{"formula": "AlBN₂", "case": "(112̄0) surface slab, ≈7-Å-thick layer with the outermost Al substituted by Ga, indices in the ordered crystal's lattice basis", "xc": "DFT-PBEsol", "mean nearest-neighbour distance [Å]": 1.593, "vertical distance between the top and bottom atoms [Å]": 6.007, "dNN between a substituted site and the rest of the film [Å]": 1.841}
{"formula": "VFeB₂", "sg": "Amm2, orthorhombic", "case": "(010) slab, film thickness 4.5 Å", "xc": "DFT-PBE", "mean nearest-neighbour distance [Å]": 1.936, "geometric slab thickness excluding atomic radii [Å]": 2.919, "shortest interatomic contact [Å]": 1.713}
{"formula": "Na₃Ag₂F₅", "sg": "Immm, orthorhombic", "case": "(010) slab, film thickness 7.3 Å", "xc": "DFT-PBE", "mean nearest-neighbour distance [Å]": 2.385, "geometric slab thickness excluding atomic radii [Å]": 5.038, "shortest interatomic contact [Å]": 2.319}
{"formula": "sodium aurate (NaAuO₂)", "sg": "C2/m, monoclinic", "case": "(100) slab, film thickness 6.0 Å", "xc": "DFT-PBE", "mean nearest-neighbour distance [Å]": 2.143, "geometric slab thickness excluding atomic radii [Å]": 3.775, "shortest interatomic contact [Å]": 2.050}
{"formula": "Pb3SSeTe", "sg": "I4mm", "case": "(100) surface, 8.7 Å film", "xc": "DFT-PBEsol", "mean nearest-neighbour distance [Å]": 2.872, "geometric slab thickness excluding atomic radii [Å]": 7.529, "shortest interatomic contact [Å]": 2.771}
{"formula": "orthorhombic stannous fluoride", "case": "(001) slab, film thickness 12.3 Å", "xc": "DFT-PBEsol", "mean nearest-neighbour distance [Å]": 2.075, "geometric slab thickness excluding atomic radii [Å]": 11.94, "shortest interatomic contact [Å]": 2.070}
{"formula": "Pb₄SnSeTe₄", "sg": "R3m, rhombohedral", "case": "(112̄0) slab, film thickness 4.6 Å", "xc": "DFT-PBE", "mean nearest-neighbour distance [Å]": 2.976, "geometric slab thickness excluding atomic radii [Å]": 2.594, "shortest interatomic contact [Å]": 2.754}
{"formula": "rutile germania", "sg": "P4₂/mnm, tetragonal", "case": "(001) slab, film thickness 4.3 Å", "xc": "DFT-r2SCAN", "mean nearest-neighbour distance [Å]": 1.777, "geometric slab thickness excluding atomic radii [Å]": 3.172, "shortest interatomic contact [Å]": 1.758}